First-principles data

[PBEsol] CaPt2Ga2 in P4/nmm, neutral Pt-on-Ca antisite, 30-atom cell, from the pure elements: E_form = 2.9 eV
[r2SCAN] Mo2MgSi2 in P4/mbm, tetragonal: density of states N(E) averaged over approximately EF ± 0.4 eV = 0.188 states/eV per atom
[r²SCAN+rVV10+SOC] In2Sc3Te6(010) surface in C2/m, monoclinic, 12.3 Å film (remark: doubtful: it includes the strain energy of another functional's geometry): surface energy γ = 0.8 J/m^2
[r2SCAN] zinc-blende silicon carbide, Fe_{Si} defect, 1 in 27: unit-cell edge length a = 4.358 angstrom, ⟨dNN⟩ (dopant site, 4-fold coordination) = 1.898 angstrom, ΔV_atom/V_atom = 0.119 %
[PBEsol] Ga4Co5Fe in P4/mmm, tetragonal: unit-cell edge length a = 2.833 angstrom, lattice constant c = 14.19 angstrom, mass density = 9.177 g/cm³, average distance from each atom to its closest neighbor = 2.447 angstrom, minimum nearest-neighbour distance = 2.417 angstrom
[r2SCAN] CuSr2O2At in R-3m, rhombohedral: unit-cell edge length a = 4.129 angstrom, lattice constant c = 30.05 angstrom
[PBEsol] cadmium metagermanate(001) surface in C2/c, monoclinic, 10.5 Å film: electron affinity χ = 5.3 eV
[rev-vdW-DF2] Pt2S3Se in C2/m, sheet, 1 layer (remark: doubtful): electron band mass = 0.36 m_e
[r2SCAN] ZnPt4Fe(110) surface in P4/mmm, tetragonal, 3.9 Å film: vacuum work function = 5.2 eV
[r2SCAN] KAgReBr5Cl in P1: net spin moment = 0.3 μ_B/atom
[HSE06] CaSr5As4P2 in Amm2, orthorhombic: computed bandgap = 0.7 eV
[PBEsol] NbAgRb2Se4(100) surface in Fddd, orthorhombic, 6.0 Å film: ionisation energy = 4.0 eV
[r2SCAN] AuAg8In3 in P3m1, neutral Au-on-Ag antisite (site 7 of 8), 48-atom cell (remark: doubtful): density of states N(E) averaged over approximately EF ± 0.4 eV = 0.233 states/eV per atom
[SevenNet-0 (machine-learned potential)] RuTlF6 in R-3m: Hill shear modulus = 6.53 GPa, Hill Young's modulus EH = 17.51 GPa, elastic stiffness c11 = 34.32 GPa, elastic stiffness c12 = 18.15 GPa, elastic stiffness c13 = 10.46 GPa, elastic stiffness c33 = 24.21 GPa
[SevenNet-0 (machine-learned potential)] TiZrHf2Ge4O16 in Pmm2, orthorhombic: ΔEf = -2.4 eV/atom
[PBEsol] Ga3Rh2RuSc3(10-10) surface in P-62m, hexagonal, 6.3 Å film: density of states N(E) averaged over approximately EF ± 0.2 eV = 0.636 states/eV per atom
[r²SCAN+rVV10] Ga2Zn3Ge3N8 in P-4, tetragonal: computed widest DOS gap near the Fermi level EF = 1.781 eV, computed energy of the lowest unoccupied state relative to the highest occupied state = 1.781 eV
[MACE-MPA-0 (machine-learned potential)] Fe2TiZr in P4/mmm, tetragonal, Mg_{Ti} defect, 1 in 8: substitutional energy = 1.6 eV
[MACE-MPA-0 (machine-learned potential)] SnNi2Ti in Fm-3m, cubic, Si_{Sn} defect, 1 in 8: substitutional energy = -0.9 eV
[PET-OMat-S (machine-learned potential)] NiPtFe2 in I4/mmm, tetragonal: elastic stiffness c44 = 111.4 GPa, νH = 0.286, longitudinal acoustic velocity (polycrystalline average) = 4.930 km s⁻¹, polycrystalline shear wave velocity = 2.697 km s⁻¹, Debye characteristic temperature from elastic data = 384.8 K
[HSE06] RhAgRb2Cl6, (10-10)-cut slab, about 12 Å thick (on the ordered crystal's own axes): computed bandgap = 3.0 eV
[r2SCAN] BiAgSrSe3(010) surface in P21/m, monoclinic, 10.4 Å film: electron affinity χ = 3.9 eV
[rVV10] HfZr4Se10 in C2/m, sheet, 1 layer: cleavage energy = 0.4 J/m^2
[PBEsol] RuPS in P21/c, Te substituting for S, 1 in 12: substitutional energy = 1.8 eV